free-standing ZrO₂ slab (parent phase: polar orthorhombic Pca21, orientation: (100), cation layers: 6), polar axis [001], 1 added O (peroxo) per side per 26 Å² cell by r2SCAN+rVV10 (remark: not checked against measurements; it may have no barrier to the lower form; only metastable) -> polar displacement in the film's middle as a share of the bulk's (along the bulk's direction) 80 %, polar displacement of the cations relative to the anions in the film's middle (in-plane magnitude) 0.233 Å, polar displacement of the cations relative to the anions in the film's middle (out-of-plane magnitude) 0.000 Å
free-standing Hf₀.₅Zr₀.₅O₂ slab (parent phase: polar orthorhombic Pca21, orientation: (010), cation layers: 6), both faces modified, each with 1 × (2 F replacing one O) per 27 Å² cell, Hf and Zr occupying alternate planes, polar along c by r2SCAN+rVV10 (remark: not checked against measurements) -> polar displacement in the film's middle as a share of the bulk's (along the bulk's direction) 109 %, polar displacement of the cations relative to the anions in the film's middle (in-plane magnitude) 0.313 Å, polar displacement of the cations relative to the anions in the film's middle (out-of-plane magnitude) 0.000 Å
free-standing HfO₂ slab (parent phase: polar orthorhombic Pca21, orientation: (011), cation layers: 8), polar axis along c, 2 H₂O adsorbed on each surface and 1 H⁺ transferred from the positive to the negative surface per 37 Å² cell by r2SCAN+rVV10 (remark: not checked against measurements) -> polar displacement in the film's middle as a share of the bulk's (along the bulk's direction) 105 %, polar displacement of the cations relative to the anions in the film's middle (in-plane magnitude) 0.205 Å, polar displacement of the cations relative to the anions in the film's middle (toward the positive face) 0.222 Å